Simulation summary

In3SbS2Se4 (Cm, monoclinic), uniaxial strain ∥ [100]: +1.5% / PBE+D3(BJ) / harmonic mean of the directional hole effective masses: 0.587 m₀ / E(ε) − E(0): 0.868 meV atom⁻¹ / uniaxial stress σ (positive in tension): 0.733 GPa
GaSb (F-43m), on the lattice of InSb / DFT (PBE) (remark: doubtful) / polycrystalline P-wave velocity: 2.998 km s⁻¹ / polycrystalline transverse sound velocity: 2.077 km s⁻¹ / θ_D from elastic constants: 202.5 K [expt.: unstrained GaSb (zincblende, F-43m): Debye temperature 270 K (80 K, calorimetric, specific heat)]
Fe2Ni (P-3m1, trigonal), +1% equibiaxial strain in (0001) / PET-OMat-S (machine-learned potential) / V/N: 11.6 Å3/atom
GaBNAs (P3m1, trigonal), using the GaBNP cell parameters / r2SCAN+rVV10 / calculated E_g: 0.00 eV
TiLi (P4/nmm, tetragonal) / DFT (PBEsol) (remark: doubtful) / V/N: 17.9 Å3/atom
Ti4InAlN2 (P-6m2, hexagonal), +2.4% equibiaxial strain in (11-20) / DFT (PBEsol) / calculated E_g: 0.00 eV
CrReO6 (P4/mmm, tetragonal) / DFT-LDA / calculated E_g: 0.00 eV
BaSnO2 (P4mm, tetragonal) / DFT (PBEsol) / harmonic mean of the directional hole effective masses: 0.957 m₀
Mg2SO (P4/mmm, tetragonal), -0.5% equibiaxial strain in (001) / DFT (PBEsol) / softest optical mode frequency at q = 0 (negative if unstable): -202.1 1/cm / mean electronic dielectric constant ε_∞: 4.570
AlB2N2Sb (Cm, monoclinic) / PW91 (remark: doubtful: it includes the strain energy of another functional's geometry) / formation enthalpy: -0.46 eV/atom
Mg2ZnO3 (P-6m2, hexagonal), +0.5% equibiaxial strain in (0001) / DFT (PBE) / V/N: 11.6 Å3/atom
GaAlN2 (Cm, monoclinic), +1% equibiaxial strain in (010) / HSE06@PBE / calculated E_g: 3.94 eV
SrCaGa2H2F8 (I4/mmm, tetragonal), -2% equibiaxial strain in (100) / PET-OMat-S (machine-learned potential) / E(ε) − E(0): 5.538 meV atom⁻¹ / direction-averaged in-plane stress σ_ip (positive for tension): -3.406 GPa
RhIrO4 (Pmn2_1, orthorhombic), uniaxial strain ∥ [100]: +1.5% / DFT (PBEsol) / average DOS within approximately ±0.4 eV of the Fermi level: 0.512 states/eV per atom / E(ε) − E(0): 3.378 meV atom⁻¹ / uniaxial stress σ (positive in tension): 7.118 GPa
MoVSeTe3 (P3m1, trigonal) / rev-vdW-DF2 / average DOS within approximately ±0.2 eV of the Fermi level: 0.347 states/eV per atom / spin polarization near E_F: -43.24 % / maximum atom-resolved spin moment: 0.803 μB
B82 Ni2In, under an applied pressure of 4 GPa / DFT (PBE) / (V − V_0)/V_0: -2.790 %